Computed values

TmSc₂O₄I [P4/mmm] | PBEsol | lowest optical phonon at the zone centre (negative if imaginary) -35.00 cm⁻¹
KNaCdS₂ [P2/c], lattice fixed to that of KAgCdS₂ | r2SCAN+rVV10 | calculated band gap 1.9 eV
Li₄HfPtO₆ [C2] | r²SCAN (remark: doubtful) | hole mass (harmonic mean over directions) 2.557 m_e
ZrTa [P4/nmm], lattice fixed to that of ZrMo | r²SCAN | resistivity times mean free path, ρλ (in the basal plane) 5.521 10⁻¹⁶ Ω m² | resistivity times mean free path, ρλ (along c) 10.53 10⁻¹⁶ Ω m²
magnesium orthosilicate (Mg₂SiO₄) [Fd3̄m] | DD-RSH-CAM | calculated smallest direct gap 9.217 eV; vs lab value: Mg2SiO4 (forsterite, Pnma): band gap = 7.8 eV
La3Au3SbAs2H3 [R3] | r²SCAN | formation energy -0.9 eV/atom
Al₂TeSe [C2] | HSE06 | volume 22 Å³/atom
SrPt₃Ag₂ [P6/mmm] | vdW-DF-cx | density of states within about 0.2 eV of the Fermi level 0.340 states/eV per atom
HfWPt₄ [Pmmm] | PBEsol | volume 16 Å³/atom
SrMg₂InAl [I4mm] | LDA | formation energy -0.2 eV/atom
CaPbO2S [P4mm], on the lattice of CaSnO2S | r²SCAN | mean distance to the nearest neighbour 2.225 Å | mean distance from the Pb site to its 4 nearest neighbours 2.130 Å
magnesium silicon arsenide (MgSiAs₂) [Pna2₁] | PBEsol | mean electron effective mass 0.38 m_e
CaSnTe₂ [P4/mmm] | LDA (remark: doubtful: the cell and its end members may not have kept one structure) | energy of mixing from SnTe and CaTe in the Fm-3m structure 24.22 meV/atom
Ti₂S [P6₃/mmc] | PET-OMAD-S (machine-learned potential) | lowest optical phonon at the zone centre (negative if imaginary) 108.3 cm⁻¹
Ru3HgSiGe [I4/mmm] | r²SCAN | formation energy -0.1 eV/atom
SnPtS₄ [Imma] | r²SCAN | hole mass (harmonic mean over directions) 0.688 m_e
Ti₂CSb [P6₃/mmc] | SevenNet-0 (machine-learned potential) | elastic constant C44 54.73 GPa | Poisson's ratio (Hill average) 0.330 | longitudinal speed of sound in a polycrystal 5.803 km/s | transverse speed of sound in a polycrystal 2.925 km/s | elastic Debye temperature 393.1 K
WMoRh2 [Pmmm] | HISS | calculated band gap 0.0 eV
RuSi₂ [I4/mcm] | BLYP+SOC | density of states within about 0.2 eV of the Fermi level 0.429 states/eV per atom
ScCoIr₂B₂ [Cccm], biaxially strained by +1% in the (010) plane | r²SCAN | longest distance from Sc to its first shell of neighbours 3.062 Å | strain normal to the (010) plane -0.780 %
NaNCO [R3m], under 5 GPa | PBEsol | calculated band gap 4.5 eV
niobium disilicide (NbSi₂) [Cmcm], biaxially strained by +2.4% in the (001) plane | MACE-MPA-0 (machine-learned potential) | lowest optical phonon at the zone centre (negative if imaginary) 58.48 cm⁻¹
MnPtNi₂ [C2/m] | HSE03 | volume 13 Å³/atom
AgNiAu₃Sn [R3m] | PET-OMat-S (machine-learned potential) | volume 19 Å³/atom
RbGaCl₃ [C2/m] | LDA | mean electron effective mass 0.86 m_e
Cd₅HgZn₂S₈ [P3m1] | PBEsol | hole mass (harmonic mean over directions) 0.351 m_e | shear modulus (Hill average) 19.11 GPa | Young's modulus (Hill average) 52.12 GPa | elastic constant C11 86.93 GPa | elastic constant C12 50.79 GPa
SrHSCl [P6₃mc] | r²SCAN | lattice constant a 4.565 Å | lattice constant c 11.93 Å | density 2.409 g/cm³ | mean distance to the nearest neighbour 2.155 Å
Au₂Al [Cmc2₁] | PBEsol | density of states within about 0.2 eV of the Fermi level 0.270 states/eV per atom | Drude plasma energy (mean over directions) 6.721 eV | resistivity times mean free path, ρλ (mean over directions) 11.53 10⁻¹⁶ Ω m²
CdHg₂BeTe₄ [I4̄] | r²SCAN | density 6.781 g/cm³ | mean distance to the nearest neighbour 2.608 Å | lattice constant a 6.333 Å | lattice constant c 12.62 Å | mean distance from the Be site to its 4 nearest neighbours 2.468 Å
tantalum phosphide (TaP) [P6̄2m] | r²SCAN | density of states within about 0.2 eV of the Fermi level 0.380 states/eV per atom
BeCdSn₂Sb₃As [Cm] | PBEsol | longitudinal speed of sound in a polycrystal 3.842 km/s | transverse speed of sound in a polycrystal 2.103 km/s | elastic Debye temperature 227.1 K
Ta4Nb3 [P6/mmm] | r²SCAN | lattice constant a 5.211 Å | lattice constant c 5.488 Å | density 12.90 g/cm³ | mean distance to the nearest neighbour 2.712 Å | mean distance from Nb to its 4 nearest neighbours 2.606 Å